At the PBE+D3(BJ) level, a two-dimensional (2D) nanosheet of monoclinic SnVSSe3 in #8 (1 layer) shows a net spin moment of 0.14 μB per atom.
At the PBE level, the (100) surface of D022-TiGa3 in I4/mmm (7.5 Å film) shows a vacuum work function of 4.16 eV.
At the PBE level, Bi substituting for Zr in Zr2TiN3 in I4/mmm (1 in 10) shows a mean density of states in a window of roughly ±0.4 eV centred on EF of 0.379 states/eV per atom.
According to PBEsol, rhombohedral GaZnPS(11-20) in #160 (5.7 Å film) has a γ_surf of 0.74 J/m².
At the PBE+D3(BJ) level, a two-dimensional (2D) nanosheet of rhombohedral MoAsI in #160 (2 layers) shows an average nearest-neighbor distance of 2.632 Å, a geometric thickness (center to center of the outermost atoms) of 10.01 Å and an average spacing between neighboring layers of 6.417 Å.
At the PBE level, trigonal PdPtSbSn(11-20) in #156 (6.2 Å film) shows a vacuum work function of 4.46 eV.
According to PBE+D3(BJ), a neutral Bi vacancy (site 3 of 3) in monoclinic Bi3SbTe6 in #8 (30-atom cell) has an average outward relaxation of the first-neighbor shell around the defect of -0.050 Å and a maximum change in position of a host atom of 0.214 Å.
According to r2SCAN, orthorhombic TiHfPb2O6 in #25 has an atomic volume of 13.6 A^3/atom.